Cs3BS2O in Pm; r²SCAN; mean distance from O to its nearest neighbour 1.327 Å; mean distance from S to its nearest neighbour 1.889 Å
Al2Si2SO5 in Cm, no. 8; HSE06; mean distance from O to its nearest neighbour 1.668 Å; mean distance from S to its nearest neighbour 2.112 Å
Y2Au2SO3 in Pm; PBEsol; mean distance from O to its nearest neighbour 2.068 Å; mean distance from S to its nearest neighbour 2.206 Å
Cs2P2SO5 in Imm2, no. 44; HSE06; mean distance from O to its nearest neighbour 1.516 Å